crystal & symmetry & method & result \\
\hline
LiNiCoF₆ & P4₂nm, #102 & r²SCAN+U, with PBEsol+U's ε∞ & max. k_t² 0.2 %; maximum piezoelectric voltage constant g33 13.9 mV m/N; largest ratio of the squared effective piezoelectric coefficient e31,f to the absolute permittivity 0.0 GPa; maximum thickness-shear mode (TSM) coupling k² 0.0 % \\
Cu2ZnSiSe2S2 & Pmn21 & DFT (r2SCAN) & max. k_t² 0.3 %; maximum longitudinal piezoelectric coefficient d33 1.6 pC/N; e33,max 0.20 C m⁻²; highest e31,f of a substrate-clamped film 0.09 C m⁻²; maximum piezoelectric voltage constant g33 17.6 mV m/N; largest ratio of the squared effective piezoelectric coefficient e31,f to the absolute permittivity 0.1 GPa \\